DFT results

1. near-interfacial nitrogen vacancy in the SiO2/GaN(1-100) system, depth 1.7 Å in GaN from interface 1, 4 Ga nearest neighbours: HSE06 (remark: one site in one model) net spin moment (charge state -2) 1 μB, shortest distance across the vacancy, Ga-Ga (charge state -2) 2.62 Å, largest Hirshfeld spin of one atom, on Ga (charge state -2) 0.27 μB
2. near-interface V_Si at SiO2/4H-SiC(11-20), 3.8 Å past interface 1 into 4H-SiC, position bonded to 4 carbon atoms: HSE06 (remark: one site in one model) net spin moment (charge state -4) 0.00 μB, shortest distance across the vacancy, C-C (charge state -4) 3.31 Å
3. interstitial H near the interface of amorphous HfO2 on monolayer WS2, 4.3 Å into the amorphous HfO2 from interface 1, bonded to 1 Hf + 1 O at charge +1, bonded to 2 Hf at charge -1: HSE06+D3(BJ) (remark: one site in one model) net spin moment (charge state 0) 1 μB, length of the H atom's shortest bond, to Hf (charge state 0) 2.268 Å, intrinsic atomic orbital (IAO) charge of the H atom (charge state 0) 0.00 e, largest Hirshfeld spin of one atom, on H (charge state 0) 0.36 μB
4. an O vacancy with added H and OH near the interface of SiO2 on Si(001) (model 2), 0.8 Å into the Si from interface 1: HSE06 (remark: one site in one model) net spin moment (charge state 0) 0.00 μB